Computed values

Task: estimate the r2SCAN result for trigonal CrMnFe (#156).
Answer: net magnetization 1.15 T and spin polarization ratio at the Fermi level 0.0 %

Task: estimate the r2SCAN+U result for monoclinic KSr2PuBr8 (#10).
Answer: net magnetization 0.13 T

Task: estimate the r2SCAN+rVV10 result for monoclinic C10H14CuO4 (#14).
Answer: net magnetization 0.047 T

Task: estimate the r2SCAN result for orthorhombic TiNb14Pt (#65).
Answer: net magnetization 0.058 T and spin polarization ratio at the Fermi level -6 %

Q: What does r2SCAN give for tetragonal Fe5CoRh2 (#139)?
A: The net magnetization is 2.18 T and the spin polarization ratio at the Fermi level is 1 %.

Q: What does r2SCAN give for TlPu(AsO4)2 (C2/m)?
A: The net magnetization is 0.17 T.

Q: What does r2SCAN give for tetragonal VNi12Si3 (#123)?
A: The net magnetization is 0.006 T and the spin polarization ratio at the Fermi level is 20 %.

Task: estimate the r2SCAN result for Ca2CePaP4 (P2/m).
Answer: net magnetization 0.055 T and spin polarization ratio at the Fermi level 70 %

Task: estimate the r2SCAN result for TiMn2Pt9 (P4/mmm).
Answer: net magnetization 0.61 T and spin polarization ratio at the Fermi level 26 %

Task: estimate the r2SCAN result for monoclinic K3YF7 (#8).
Answer: net magnetization 0.059 T and spin polarization ratio at the Fermi level -100 %

Task: estimate the r2SCAN+rVV10 result for orthorhombic CsMnUTe3 (#63).
Answer: net magnetization 0.11 T and spin polarization ratio at the Fermi level -100 %

Q: What does r2SCAN give for orthorhombic La4PdCu3 (#25)?
A: The net magnetization is 0.016 T and the spin polarization ratio at the Fermi level is -1 %.

Q: What does r2SCAN give for Mg3MnNi2 (Fd-3m)?
A: The net magnetization is 0.48 T and the spin polarization ratio at the Fermi level is -15 %.

Task: estimate the r2SCAN result for rhombohedral Li4MnPu3Se8 (#166).
Answer: net magnetization 0.60 T and spin polarization ratio at the Fermi level 100 %

Q: What does r2SCAN give for orthorhombic MgFeAl4 (#51)?
A: The net magnetization is 0.12 T and the spin polarization ratio at the Fermi level is -4 %.

Q: What does r2SCAN give for tetragonal Mn4Pt15Ga (#123)?
A: The net magnetization is 0.72 T and the spin polarization ratio at the Fermi level is 23 %.